Relaxed structures from a DFT study of NH2 adsorbed on Rh(211) precovered with 5.6 Cl per nm²

They can include metastable forms and reference structures, such as a clean host or a free molecule. Learned potentials proposed many of the starting structures, and made any amorphous part.

A slab (Cl6H2NRh72), relaxed in rev-vdW-DF2 with the first 36 atoms held:
81
Lattice="10.4379 0 0 -2.0876 10.227 0 0 0 25" pbc="T T F"
Rh 9.394 0.852 6
Rh 7.307 2.557 6
Rh 5.219 4.261 6
Rh 3.131 5.966 6
Rh 1.044 7.67 6
Rh -1.044 9.375 6
Rh 3.479 0 6.778
Rh 1.392 1.704 6.778
Rh -0.696 3.409 6.778
Rh 7.654 5.114 6.778
Rh 5.567 6.818 6.778
Rh 3.479 8.523 6.778
Rh 5.915 0.852 7.556
Rh 3.827 2.557 7.556
Rh 1.74 4.261 7.556
Rh -0.348 5.966 7.556
Rh 8.002 7.67 7.556
Rh 5.915 9.375 7.556
Rh 0 0 8.334
Rh 8.35 1.704 8.334
Rh 6.263 3.409 8.334
Rh 4.175 5.114 8.334
Rh 2.088 6.818 8.334
Rh 0 8.523 8.334
Rh 2.436 0.852 9.112
Rh 0.348 2.557 9.112
Rh 8.698 4.261 9.112
Rh 6.611 5.966 9.112
Rh 4.523 7.67 9.112
Rh 2.436 9.375 9.112
Rh 6.959 0 9.89
Rh 4.871 1.704 9.89
Rh 2.783 3.409 9.89
Rh 0.696 5.114 9.89
Rh -1.392 6.818 9.89
Rh 6.959 8.523 9.89
Rh 9.389 0.841 10.636
Rh 7.295 2.548 10.636
Rh 5.216 4.253 10.63
Rh -1.05 9.369 10.632
Rh 3.107 5.959 10.657
Rh 1.043 7.644 10.657
Rh 9.725 3.386 11.404
Rh 5.549 6.797 11.405
Rh 1.377 10.203 11.399
Rh 1.381 1.689 11.461
Rh 7.641 5.101 11.461
Rh 3.462 8.496 11.468
Rh 5.913 0.858 12.199
Rh 3.829 2.553 12.185
Rh 1.75 4.252 12.199
Rh -0.361 5.973 12.191
Rh 7.98 7.685 12.211
Rh 5.931 9.368 12.207
Rh 8.348 1.704 12.968
Rh 6.248 3.395 12.998
Rh 4.172 5.108 12.964
Rh -0.008 8.514 12.962
Rh 8.35 10.218 12.993
Rh 2.11 6.847 13.171
Rh 2.386 0.818 13.732
Rh 0.356 2.518 13.72
Rh 8.658 4.249 13.711
Rh 6.588 5.911 13.734
Rh 4.548 7.676 13.73
Rh 2.455 9.401 13.713
Rh 6.953 0.083 14.443
Rh 2.782 3.415 14.447
Rh -1.375 6.791 14.425
Rh 4.96 1.763 14.478
Rh 0.681 5.104 14.51
Rh 7.08 8.672 14.585
N 1.889 6.578 15.175
Cl -0.626 3.496 15.75
H 2.745 6.296 15.668
Cl 5.391 6.603 15.719
H 1.442 7.359 15.669
Cl 1.303 10.052 15.724
Cl 4.26 3.201 16.24
Cl 8.719 8.019 16.319
Cl 6.172 10.191 16.305

A slab (Cl6H2NRh72), relaxed in rev-vdW-DF2 with the first 36 atoms held:
81
Lattice="10.4379 0 0 -2.0876 10.227 0 0 0 25" pbc="T T F"
Rh 9.394 0.852 6
Rh 7.307 2.557 6
Rh 5.219 4.261 6
Rh 3.131 5.966 6
Rh 1.044 7.67 6
Rh -1.044 9.375 6
Rh 3.479 0 6.778
Rh 1.392 1.704 6.778
Rh -0.696 3.409 6.778
Rh 7.654 5.114 6.778
Rh 5.567 6.818 6.778
Rh 3.479 8.523 6.778
Rh 5.915 0.852 7.556
Rh 3.827 2.557 7.556
Rh 1.74 4.261 7.556
Rh -0.348 5.966 7.556
Rh 8.002 7.67 7.556
Rh 5.915 9.375 7.556
Rh 0 0 8.334
Rh 8.35 1.704 8.334
Rh 6.263 3.409 8.334
Rh 4.175 5.114 8.334
Rh 2.088 6.818 8.334
Rh 0 8.523 8.334
Rh 2.436 0.852 9.112
Rh 0.348 2.557 9.112
Rh 8.698 4.261 9.112
Rh 6.611 5.966 9.112
Rh 4.523 7.67 9.112
Rh 2.436 9.375 9.112
Rh 6.959 0 9.89
Rh 4.871 1.704 9.89
Rh 2.783 3.409 9.89
Rh 0.696 5.114 9.89
Rh -1.392 6.818 9.89
Rh 6.959 8.523 9.89
Rh 9.385 0.849 10.64
Rh 7.299 2.539 10.643
Rh 5.21 4.255 10.63
Rh -1.052 9.366 10.631
Rh 3.111 5.963 10.661
Rh 1.037 7.644 10.662
Rh 1.379 1.687 11.449
Rh 9.72 3.393 11.444
Rh 7.647 5.099 11.396
Rh 5.551 6.795 11.446
Rh 1.378 10.214 11.393
Rh 3.45 8.495 11.452
Rh 5.92 0.858 12.196
Rh 3.826 2.566 12.194
Rh 1.759 4.255 12.186
Rh -0.353 5.968 12.204
Rh 7.995 7.681 12.197
Rh 5.933 9.381 12.182
Rh 8.347 1.699 13.015
Rh 6.24 3.388 12.972
Rh 4.175 5.112 12.993
Rh -0.019 8.504 12.974
Rh 8.346 10.214 12.984
Rh 2.108 6.848 13.161
Rh 2.383 0.814 13.707
Rh 0.337 2.527 13.726
Rh 8.673 4.227 13.693
Rh 6.57 5.921 13.706
Rh 4.573 7.677 13.731
Rh 2.432 9.405 13.691
Rh 6.961 0.035 14.438
Rh 4.967 1.748 14.48
Rh 2.778 3.419 14.476
Rh 0.681 5.085 14.494
Rh -1.338 6.83 14.472
Rh 6.971 8.575 14.491
N 1.88 6.588 15.164
Cl 7.684 5.071 15.714
H 2.723 6.294 15.672
H 1.43 7.367 15.658
Cl 1.408 10.192 15.732
Cl 0.724 3.197 16.038
Cl 4.494 3.389 16.125
Cl -1.719 8.479 16.121
Cl 5.036 8.528 16.094

A slab (Cl6H2NRh72), relaxed in rev-vdW-DF2 with the first 36 atoms held:
81
Lattice="10.4379 0 0 -2.0876 10.227 0 0 0 25" pbc="T T F"
Rh 9.394 0.852 6
Rh 7.307 2.557 6
Rh 5.219 4.261 6
Rh 3.131 5.966 6
Rh 1.044 7.67 6
Rh -1.044 9.375 6
Rh 3.479 0 6.778
Rh 1.392 1.704 6.778
Rh -0.696 3.409 6.778
Rh 7.654 5.114 6.778
Rh 5.567 6.818 6.778
Rh 3.479 8.523 6.778
Rh 5.915 0.852 7.556
Rh 3.827 2.557 7.556
Rh 1.74 4.261 7.556
Rh -0.348 5.966 7.556
Rh 8.002 7.67 7.556
Rh 5.915 9.375 7.556
Rh 0 0 8.334
Rh 8.35 1.704 8.334
Rh 6.263 3.409 8.334
Rh 4.175 5.114 8.334
Rh 2.088 6.818 8.334
Rh 0 8.523 8.334
Rh 2.436 0.852 9.112
Rh 0.348 2.557 9.112
Rh 8.698 4.261 9.112
Rh 6.611 5.966 9.112
Rh 4.523 7.67 9.112
Rh 2.436 9.375 9.112
Rh 6.959 0 9.89
Rh 4.871 1.704 9.89
Rh 2.783 3.409 9.89
Rh 0.696 5.114 9.89
Rh -1.392 6.818 9.89
Rh 6.959 8.523 9.89
Rh 5.212 4.256 10.632
Rh 3.126 5.954 10.637
Rh 1.032 7.661 10.637
Rh -1.047 9.366 10.63
Rh 9.369 0.846 10.658
Rh 7.305 2.531 10.658
Rh 1.373 1.683 11.404
Rh 7.64 5.089 11.4
Rh 3.461 8.499 11.404
Rh 9.725 3.382 11.468
Rh 5.556 6.802 11.461
Rh 1.379 10.215 11.46
Rh 5.902 0.86 12.191
Rh 3.804 2.571 12.211
Rh 1.755 4.253 12.207
Rh -0.35 5.971 12.199
Rh 8.004 7.666 12.185
Rh 5.925 9.365 12.199
Rh 6.255 3.4 12.963
Rh 4.175 5.103 12.993
Rh 2.084 6.816 12.969
Rh -0.015 8.509 12.998
Rh 8.346 10.221 12.965
Rh 8.373 1.732 13.173
Rh 2.411 0.797 13.734
Rh 0.372 2.561 13.73
Rh 8.718 4.286 13.712
Rh 6.56 5.932 13.731
Rh 4.53 7.631 13.719
Rh 2.394 9.361 13.711
Rh 4.887 1.676 14.425
Rh 0.69 5.194 14.443
Rh 6.955 8.528 14.447
Rh -1.302 6.876 14.479
Rh 4.855 10.215 14.509
Rh 2.906 3.558 14.586
N 8.149 1.462 15.176
H 9.004 1.177 15.671
Cl 1.216 1.494 15.718
H 7.696 2.237 15.674
Cl 7.572 4.947 15.723
Cl 3.55 8.606 15.75
Cl 8.437 8.322 16.237
Cl 4.542 2.896 16.325
Cl 2.002 5.086 16.303

A slab (Cl6H2NRh72), relaxed in rev-vdW-DF2 with the first 36 atoms held:
81
Lattice="10.4379 0 0 -2.0876 10.227 0 0 0 25" pbc="T T F"
Rh 9.394 0.852 6
Rh 7.307 2.557 6
Rh 5.219 4.261 6
Rh 3.131 5.966 6
Rh 1.044 7.67 6
Rh -1.044 9.375 6
Rh 3.479 0 6.778
Rh 1.392 1.704 6.778
Rh -0.696 3.409 6.778
Rh 7.654 5.114 6.778
Rh 5.567 6.818 6.778
Rh 3.479 8.523 6.778
Rh 5.915 0.852 7.556
Rh 3.827 2.557 7.556
Rh 1.74 4.261 7.556
Rh -0.348 5.966 7.556
Rh 8.002 7.67 7.556
Rh 5.915 9.375 7.556
Rh 0 0 8.334
Rh 8.35 1.704 8.334
Rh 6.263 3.409 8.334
Rh 4.175 5.114 8.334
Rh 2.088 6.818 8.334
Rh 0 8.523 8.334
Rh 2.436 0.852 9.112
Rh 0.348 2.557 9.112
Rh 8.698 4.261 9.112
Rh 6.611 5.966 9.112
Rh 4.523 7.67 9.112
Rh 2.436 9.375 9.112
Rh 6.959 0 9.89
Rh 4.871 1.704 9.89
Rh 2.783 3.409 9.89
Rh 0.696 5.114 9.89
Rh -1.392 6.818 9.89
Rh 6.959 8.523 9.89
Rh 9.385 0.843 10.64
Rh 7.301 2.541 10.636
Rh 5.207 4.252 10.642
Rh 3.122 5.954 10.637
Rh 1.034 7.662 10.643
Rh -1.046 9.364 10.639
Rh 1.382 1.685 11.413
Rh 7.642 5.091 11.403
Rh 3.461 8.506 11.406
Rh 9.731 3.387 11.464
Rh 5.555 6.801 11.459
Rh 1.382 10.215 11.467
Rh 5.899 0.858 12.204
Rh 1.744 4.254 12.201
Rh -0.359 5.969 12.21
Rh 8 7.669 12.184
Rh 5.911 9.37 12.21
Rh 3.822 2.559 12.258
Rh 8.339 1.692 13.002
Rh 6.263 3.403 12.956
Rh 4.168 5.114 12.985
Rh 2.077 6.802 12.972
Rh 0 8.512 13.015
Rh 8.345 10.222 12.976
Rh 2.422 0.799 13.738
Rh 0.325 2.527 13.732
Rh 8.69 4.223 13.716
Rh 6.578 5.946 13.73
Rh 4.525 7.641 13.728
Rh 2.407 9.359 13.739
Rh 7.037 0.018 14.436
Rh 0.654 5.146 14.432
Rh -1.314 6.875 14.475
Rh 6.95 8.562 14.461
Rh 4.96 1.782 14.591
Rh 2.846 3.556 14.591
Cl 3.149 8.081 15.633
Cl 1.174 1.393 15.683
Cl 7.524 4.888 15.715
N 4.445 3.319 15.77
H 5.125 4.091 15.766
Cl 8.404 8.258 16.258
Cl 6.381 1.09 16.4
Cl 1.783 4.779 16.41
H 4.233 3.06 16.743
